DFT results

| Crystal | Space group | Case | Method | Remark | Unpaired electrons (charge +1) | Unpaired electrons (charge -1) | Unpaired electrons (charge -2) | Unpaired electrons (charge -3) |
|---|---|---|---|---|---|---|---|---|
| Y2Mo3O12 | Pba2 | Co on Mo's site, site 4c at 0.2 0.51 0.09 | r²SCAN with HSE06 band edges | further charges may be stable | 2 | 4 | 5 | 4 |